Simulation summary

We ran vdW-DF3-opt2 on Pb2Cd(BO3)2 (space group R-3) and found that its V/N is 15.3 Å³/atom.